Computed values

gaseous W(NtBu)2I2 by PBE0-D3(BJ) -> W-N internuclear separation (center-ligand) 1.731 angstrom, W-I internuclear separation (center-ligand) 2.636 angstrom, intrinsic atomic orbital (IAO) charge of the central W atom 1.14 e, Bader partial charge on the W centre 2.13 e
the gas-phase ligand exchange WOCl4 + SiH3N(CH3)2 → WO(N(CH3)2)Cl3 + SiH3Cl by ωB97X-D3(BJ) -> new W–N bond length in the first product 1.89 angstrom, Mayer bond order (MBO) of the newly formed W–N bond in the first product 1.34, charge on W in the first product from Hirshfeld population analysis 0.68 e, Si–Cl internuclear separation for the new bond in the second-listed product 2.05 angstrom, Mayer bond order of the second product's new silicon–chlorine bond 1.13, Si Hirshfeld charge (product 2) 0.34 e
gas-phase reaction WOCl4 + N2H4 → WO(NH2NH)Cl3 + HCl by ωB97X-D3(BJ) -> new W–N bond length in the first product 1.97 angstrom, Mayer bond order (MBO) of the newly formed W–N bond in the first product 1.53, charge on W in the first product from Hirshfeld population analysis 0.64 e, H–Cl internuclear separation for the new bond in the second-listed product 1.28 angstrom, Mayer bond order of the second product's new hydrogen–chlorine bond 0.99